First-principles data

Formula & Case & Theory & Remark & Result \\
\hline
the aqueous cleavage of the Zn-O bond of Zn(OH)(H2O)2-OSn(OH)3 (a cluster model of an oxide of In, Ga, Zn or Sn, such as IGZO or ITO) by acid hydrolysis with H3O⁺ & 3 further explicit waters, etchant at 1 mol/L, hydrolysis & PBE0-D3(BJ)/SMD//B3LYP-D4 & this method missed its lab check; a structure keeps a stray imaginary mode; the metal has fewer neighbors than in many solids, so may react far more easily than its film; the metal may hold too few waters; ωB97M-V's barriers on metals are below measured ones; forms with a further bridge, which can be much lower, were left out & ΔG‡ at 25 °C (maximum rise in G from the reactants or any prior minimum) 30.7 kJ/mol; log10(k_Eyring/s⁻¹) per bond at 25 °C with 1 mol/L etchant 7.4 \\
W–O bond-breaking reaction in the etching of WO3 by aqueous HF2⁻ with NH4⁺, modeled by the WO2(OH)-OWO2OH cluster & 3 additional explicit water molecules, 1 M pre-associated etchant, alternative to the lowest pathway found, incoming group binds to the metal first & LC-ωPBE-D3(BJ)/SMD//B3LYP-D4 & this method missed its lab check; the metal has fewer neighbors than in many solids, so may react far more easily than its film; the metal may hold too few waters; ωB97M-V's barriers on metals are below measured ones; forms with a further bridge, which can be much lower, were left out & ΔG‡ at 25 °C (maximum rise in G from the reactants or any prior minimum) 51.7 kJ/mol \\
aqueous cleavage of the Si-F bond of Si(OSiH3)3-F (a cluster model of fluorinated SiO2) by OH⁻ & microsolvated by 3 extra waters, 1 mol/L etchant, associative route & ωB97M-V/C-PCM//B3LYP-D4 & this method missed its lab check; rough, as its top isn't a saddle & ΔG‡ at 25 °C (maximum rise in G from the reactants or any prior minimum) 48.2 kJ/mol; log10(k_Eyring/s⁻¹) per bond at 25 °C with 1 mol/L etchant 4.4 \\
the aqueous cleavage of the Si-Si bond of Si(OH)3-SiH3 (a cluster model of silicon) by HF2⁻ & 2 further explicit waters, etchant at 1 mol/L, associative path & ωB97M-V/SMD//B3LYP-D4 & this method missed its lab check & ΔG‡ at 25 °C (maximum rise in G from the reactants or any prior minimum) 49.3 kJ/mol; log10(k_Eyring/s⁻¹) per bond at 25 °C with 1 mol/L etchant 4.2; Eyring log(k2/M⁻¹ s⁻¹) per bond at 25 °C and infinite dilution 4.2 \\
aqueous cleavage of the Si-Cl bond of Si(OSiH3)(OH)2-Cl (a cluster model of SiO2 with leftover Cl) by water & model with 3 extra explicit waters, reacting directly in pure water without forming an adduct & PBE0-D3(BJ)/SMD//B3LYP-D4 & this method missed its lab check & ΔG‡ at 25 °C (maximum rise in G from the reactants or any prior minimum) 43.9 kJ/mol; log10 of the reaction rate per bond in 1/s from the Eyring equation for pure water at 25 °C 5.1 \\
F⁻ pathway for Si–N cleavage of the SiO_xN_y model cluster Si(NHSiH3)(OSiH3)(OH)-NHSiH3 in water & microsolvated by 3 extra waters, 1 mol/L etchant, associative route & r2SCAN-D4/SMD//B3LYP-D4 & this method missed its lab check; ωB97M-V's Si-N barriers are far below those from measured etch rates & ΔG‡ at 25 °C (maximum rise in G from the reactants or any prior minimum) 50.8 kJ/mol; log10(k_Eyring/s⁻¹) per bond at 25 °C with 1 mol/L etchant 3.9 \\
the aqueous cleavage of the Si-O bond of Si(OH)3-OAs(OH)2 (a cluster model of arsenic-doped oxide) by OH⁻ & 3 further explicit waters, etchant at 1 mol/L, associative path & LC-ωPBE-D3(BJ)/SMD//B3LYP-D4 & this method missed its lab check & ΔG‡ at 25 °C (maximum rise in G from the reactants or any prior minimum) 38.6 kJ/mol; log10(k_Eyring/s⁻¹) per bond at 25 °C with 1 mol/L etchant 6.0 \\
Si–N bond scission in Si(NH2)3-N(CH3)2, a molecular model of SiCN, via acidic hydrolysis with H3O⁺ in water & microsolvated by 3 extra waters, 1 mol/L etchant, associative route & PBE0-D3(BJ)/SMD//B3LYP-D4 & this method missed its lab check; probably overstates the barrier, as another protonated group would leave first; ωB97M-V's Si-N barriers are far below those from measured etch rates & ΔG‡ at 25 °C (maximum rise in G from the reactants or any prior minimum) 34.8 kJ/mol; log10(k_Eyring/s⁻¹) per bond at 25 °C with 1 mol/L etchant 6.7 \\
aqueous cleavage of the Si-Si bond of Si(SiH3)(NH2)(OH)-SiH3 (a cluster model of silicon with nitrogen) by OH⁻ & microsolvated by 3 extra waters, 1 mol/L etchant, associative route & PBE0-D3(BJ)/SMD//B3LYP-D4 & this method missed its lab check & ΔG‡ at 25 °C (maximum rise in G from the reactants or any prior minimum) 52.8 kJ/mol; log10(k_Eyring/s⁻¹) per bond at 25 °C with 1 mol/L etchant 3.5 \\
the aqueous cleavage of the Si-O bond of Si(CH3)(OH)2-OSi(OH)3 (a cluster model of a low-k organosilicate) by HF & 3 further explicit waters, etchant at 1 mol/L, associative path & ωB97M-V/C-PCM//B3LYP-D4 & this method missed its lab check & ΔG‡ at 25 °C (maximum rise in G from the reactants or any prior minimum) 79.9 kJ/mol; log10(k_Eyring/s⁻¹) per bond at 25 °C with 1 mol/L etchant -1.2 \\
oxidation of the Si–H bond in the silicon cluster model Si(SiH3)2(OH)–H by HO2⁻ in aqueous solution & 1 M etchant, +3 explicit H2O, multi-step oxidation & ωB97M-V/C-PCM//B3LYP-D4 & this method missed its lab check & ΔG‡ at 25 °C (maximum rise in G from the reactants or any prior minimum) 58.6 kJ/mol; log10(k_Eyring/s⁻¹) per bond at 25 °C with 1 mol/L etchant 2.5 \\
the aqueous cleavage of the Ge-O bond of Ge(OH)3-OGe(OH)3 (a cluster model of GeO2) by F⁻ & 3 further explicit waters, etchant at 1 mol/L, an alternative to the lowest path found, associative path & r2SCAN-D4/SMD//B3LYP-D4 & this method missed its lab check & ΔG‡ at 25 °C (maximum rise in G from the reactants or any prior minimum) 53.6 kJ/mol \\
aqueous-phase scission of the germanium–tin bond in GeH2(OH)-SnH3 (a molecular model for GeSn) by HF & 1 M etchant, 3 more waters treated explicitly, associative channel, distinct from the lowest-lying path found & PBE0-D3(BJ)/SMD//B3LYP-D4 & this method missed its lab check; rough, as a constrained structure stands in for a saddle & ΔG‡ at 25 °C (maximum rise in G from the reactants or any prior minimum) 118.7 kJ/mol \\
aqueous-phase scission of the indium–oxygen bond in In(OH)2(H2O)-OIn(OH)2(H2O) (a molecular model for In2O3) by H3PO4 & 3 additional explicit waters, etchant concentration 1 mol/L, via initial coordination of the entering group to the metal & ωB97M-V/SMD//B3LYP-D4 & this method missed its lab check; the metal has fewer neighbors than in many solids, so may react far more easily than its film; the metal may hold too few waters; ωB97M-V's barriers on metals are below measured ones; forms with a further bridge, which can be much lower, were left out & ΔG‡ at 25 °C (maximum rise in G from the reactants or any prior minimum) 31.8 kJ/mol; log10(k_Eyring/s⁻¹) per bond at 25 °C with 1 mol/L etchant 7.2 \\
H3O⁺-assisted hydrolysis of Si(OSiH3)(OH)2–CH3 (a cluster mimicking low-k organosilica) at the Si–C bond in water & 1 M etchant, +3 explicit H2O, dissociative route & r2SCAN-D4/SMD//B3LYP-D4 & this method missed its lab check; probably too high, as the hydronium must stay beside the bond & ΔG‡ at 25 °C (maximum rise in G from the reactants or any prior minimum) 160.3 kJ/mol; log10(k_Eyring/s⁻¹) per bond at 25 °C with 1 mol/L etchant -15.3 \\
aqueous-phase scission of the tin–oxygen bond in Sn(OH)2F-OSn(OH)3 (a molecular model for SnO2) by HF & 3 additional explicit waters, etchant concentration 1 mol/L, via initial coordination of the entering group to the metal & PBE0-D3(BJ)/SMD//B3LYP-D4 & this method missed its lab check; rough, as its top isn't a saddle; the metal has fewer neighbors than in many solids, so may react far more easily than its film; the metal may hold too few waters; ωB97M-V's barriers on metals are below measured ones; forms with a further bridge, which can be much lower, were left out & ΔG‡ at 25 °C (maximum rise in G from the reactants or any prior minimum) 51.6 kJ/mol; log10(k_Eyring/s⁻¹) per bond at 25 °C with 1 mol/L etchant 3.8 \\
Si–O bond scission in Si(OH)2F-OSiH3, a molecular model of SiO2, via acidic hydrolysis with H3O⁺ in water & 1 further explicit water, etchant at 1 mol/L, associative path & PBE0-D3(BJ)/SMD//B3LYP-D4 & this method missed its lab check; a structure keeps a stray imaginary mode; with so few waters the separated reactants lie too high, so the etchant seems too reactive & ΔG‡ at 25 °C (maximum rise in G from the reactants or any prior minimum) 84.8 kJ/mol; log10(k_Eyring/s⁻¹) per bond at 25 °C with 1 mol/L etchant -2.1 \\
neutral Si–N bond hydrolysis in Si(OH)3–NHCH3 (SiCN cluster model) in water & microsolvated by 3 additional waters, in pure water, associative channel & r2SCAN-D4/SMD//B3LYP-D4 & this method missed its lab check; ωB97M-V's Si-N barriers are far below those from measured etch rates & ΔG‡ at 25 °C (maximum rise in G from the reactants or any prior minimum) 36.4 kJ/mol; log10 of the reaction rate per bond in 1/s from the Eyring equation for pure water at 25 °C 6.4 \\
aqueous Si(CH2SiH3)2(OH)-CH2SiH3 + H2O reaction (Si–C cleavage, cluster model of SiC or SiCO) & model with 3 extra explicit waters, reacting directly in pure water without forming an adduct & r2SCAN-D4/SMD//B3LYP-D4 & this method missed its lab check & ΔG‡ at 25 °C (maximum rise in G from the reactants or any prior minimum) 170.9 kJ/mol; log10 of the reaction rate per bond in 1/s from the Eyring equation for pure water at 25 °C -17.1 \\
aqueous oxidation of the Si-H bond of Si(OSiH3)(SiH3)2-H (a cluster model of silicon's native oxide) by HO2⁻ & 1 M etchant, +3 explicit H2O, multi-step oxidation & PBE0-D3(BJ)/SMD//B3LYP-D4 & this method missed its lab check & ΔG‡ at 25 °C (maximum rise in G from the reactants or any prior minimum) 43.2 kJ/mol; log10(k_Eyring/s⁻¹) per bond at 25 °C with 1 mol/L etchant 5.2 \\
aqueous-phase scission of the Si-O linkage by HF in the Si(CH3)(OH)2-OH cluster representing a low-κ SiCOH dielectric & 1 M etchant, 3 more waters treated explicitly, associative channel, distinct from the lowest-lying path found & LC-ωPBE-D3(BJ)/SMD//B3LYP-D4 & this method missed its lab check & ΔG‡ at 25 °C (maximum rise in G from the reactants or any prior minimum) 79.0 kJ/mol \\
the aqueous cleavage of the Hf-N bond of Hf(OH)3-NHHf(OH)3 (a cluster model of the oxidised surface of a nitride of Hf) by OH⁻ & 3 further explicit waters, etchant at 1 mol/L, hydrolysis & LC-ωPBE-D3(BJ)/SMD//B3LYP-D4 & this method missed its lab check; the metal has fewer neighbors than in many solids, so may react far more easily than its film; the metal may hold too few waters; ωB97M-V's barriers on metals are below measured ones; forms with a further bridge, which can be much lower, were left out & ΔG‡ at 25 °C (maximum rise in G from the reactants or any prior minimum) 48.1 kJ/mol; log10(k_Eyring/s⁻¹) per bond at 25 °C with 1 mol/L etchant 4.4 \\
splitting of the Si-H bond of the SiGe model compound SiH2(GeH3)-H by the F⁻ anion in water & microsolvated by 3 extra waters, 1 mol/L etchant, associative route & DLPNO-CCSD(T)/CBS//B3LYP-D4 plus ωB97M-V/SMD solvation & this method missed its lab check & ΔG‡ at 25 °C (maximum rise in G from the reactants or any prior minimum) 124.5 kJ/mol; log10(k_Eyring/s⁻¹) per bond at 25 °C with 1 mol/L etchant -9.0 \\
Si–N bond cleavage in Si(OH)3-NHSiH3 (a silicon nitride cluster model) by OH⁻ with N(CH3)4⁺ in aqueous solution & 1 M pre-complexed etchant, +3 explicit H2O, associative route, alternative to the lowest route found & ωB97M-V/C-PCM//B3LYP-D4 & this method missed its lab check; ωB97M-V's Si-N barriers are far below those from measured etch rates & ΔG‡ at 25 °C (maximum rise in G from the reactants or any prior minimum) 78.0 kJ/mol \\
the aqueous cleavage of the Si-O bond of Si(OSiH3)2(CH3)-OSiH3 (a cluster model of a low-k organosilicate) by H3PO4 with H3O⁺ & 3 further explicit waters, etchant at 1 mol/L, its parts already together, direct path with no adduct & ωB97M-V/SMD//B3LYP-D4 & this method missed its lab check & ΔG‡ at 25 °C (maximum rise in G from the reactants or any prior minimum) 70.8 kJ/mol; decadic logarithm of the Eyring–Polanyi rate per bond in s⁻¹ at 25 °C with the pre-formed etchant complex at 1 mol dm⁻³ 0.4 \\
aqueous oxidation of the Si-Si bond of SiH2-SiH2 in the ring SiH2(SiH2)4 (a cluster model of amorphous silicon) by HO2⁻ & 1 M etchant, +3 explicit H2O, multi-step oxidation & ωB97M-V/SMD//B3LYP-D4 & this method missed its lab check & ΔG‡ at 25 °C (maximum rise in G from the reactants or any prior minimum) 51.9 kJ/mol; log10(k_Eyring/s⁻¹) per bond at 25 °C with 1 mol/L etchant 3.7; Eyring log(k2/M⁻¹ s⁻¹) per bond at 25 °C and infinite dilution 3.7 \\
F⁻-induced Ge–O bond scission in the GeO2 model cluster Ge(OH)F2-OGe(OH)3 in water & microsolvated by 3 extra waters, 1 mol/L etchant, associative route & ωB97M-V/SMD//B3LYP-D4 & this method missed its lab check & ΔG‡ at 25 °C (maximum rise in G from the reactants or any prior minimum) 27.4 kJ/mol; log10(k_Eyring/s⁻¹) per bond at 25 °C with 1 mol/L etchant 8.0 \\
Si–O bond-breaking reaction in the etching of SiO2 by aqueous HF2⁻ with NH4⁺, modeled by the Si(OH)3-OSi(OH)3 cluster & 1 M pre-complexed etchant, +3 explicit H2O, associative route, alternative to the lowest route found & ωB97M-V/SMD//B3LYP-D4 & this method missed its lab check & ΔG‡ at 25 °C (maximum rise in G from the reactants or any prior minimum) 40.3 kJ/mol \\
aqueous cleavage of the Si-N bond of Si(OH)3-N(SiH3)2 (a cluster model of silicon nitride) by water (helped by NH4⁺) & microsolvated by 3 extra waters, 1 mol/L etchant, associative route & ωB97M-V/C-PCM//B3LYP-D4 & this method missed its lab check; ωB97M-V's Si-N barriers are far below those from measured etch rates & ΔG‡ at 25 °C (maximum rise in G from the reactants or any prior minimum) 103.3 kJ/mol; log10(k_Eyring/s⁻¹) per bond at 25 °C with 1 mol/L etchant -5.3 \\
the aqueous cleavage of the Si-O bond of Si(NHSiH3)2(OH)-OSiH3 (a cluster model of silicon oxynitride) by water (helped by H3PO4) & 3 further explicit waters, etchant at 1 mol/L, associative path & PBE0-D3(BJ)/SMD//B3LYP-D4 & this method missed its lab check & ΔG‡ at 25 °C (maximum rise in G from the reactants or any prior minimum) 67.0 kJ/mol; log10(k_Eyring/s⁻¹) per bond at 25 °C with 1 mol/L etchant 1.1 \\
F⁻-induced Si–O bond scission in the SiO2 model cluster Si(OH)3-OSi(OH)3 in water & microsolvated by 4 extra waters, 1 mol/L etchant, associative route & ωB97M-V/C-PCM//B3LYP-D4 & this method missed its lab check & ΔG‡ at 25 °C (maximum rise in G from the reactants or any prior minimum) 54.5 kJ/mol; log10(k_Eyring/s⁻¹) per bond at 25 °C with 1 mol/L etchant 3.2 \\
Zn-O bond-breaking step in the etching of In, Ga, Zn or Sn oxide (e.g. IGZO or ITO, modeled by the Zn(OH)(H2O)2-OIn(OH)2(H2O) cluster) by aqueous OH⁻ & reactants plus 3 explicit H2O, etchant conc. 1 M, hydrolysis route & ωB97M-V/C-PCM//B3LYP-D4 & this method missed its lab check; the metal has fewer neighbors than in many solids, so may react far more easily than its film; the metal may hold too few waters; ωB97M-V's barriers on metals are below measured ones; forms with a further bridge, which can be much lower, were left out & ΔG‡ at 25 °C (maximum rise in G from the reactants or any prior minimum) 55.1 kJ/mol; log10(k_Eyring/s⁻¹) per bond at 25 °C with 1 mol/L etchant 3.1 \\